Simulation summary

r2SCAN with semicore states run on non-crystalline InGaZnO4 formed by cooling at 3 kelvin per picosecond, Ga atom (bonded to 4 O at 1.83 to 1.88 Å) (the lower in coupling of 2 such), no defects, quench #8 (remark: such values missed their lab check; a learned potential made the glass) finished: ⁷¹Ga C_Q = -17.3 MHz